Simulation summary

Within LDA, Cr2WMoN4 [P3m1] (P3m1 order with 4% unlike pairs) (remark: doubtful: it includes the strain energy of another functional's geometry) is found to have a total energy minus that of the P3m1 configuration in which 9% of pairs are unlike of 3.749 meV/atom. TiV₂MoN₄ [P3̄m1] (P3̄m1-type order, 9% pairs of dissimilar atoms) was studied in TPSS (remark: doubtful: it includes the strain energy of another functional's geometry), where its total energy minus that of the P3m1 configuration in which 9% of pairs are unlike equals 4.130 meV/atom. Within WC, VTaNb₂N₄ [P6̄m2] (P6̄m2-type order, 9% pairs of dissimilar atoms) (remark: doubtful: it includes the strain energy of another functional's geometry) is found to have a total energy minus that of the P3m1 configuration in which 9% of pairs are unlike of -0.086 meV/atom.